C at the Σ5 symmetric tilt grain boundary with [001] tilt axis and (210) GB plane in bcc W, areal solute density 1/0.90 nm⁻² by GGA-PBEsol (remark: the same calculation in r2SCAN missed its lab check) -> ΔE_seg for the lowest-energy segregation site, bulk W interstitial reference (negative = attractive) -2.76 eV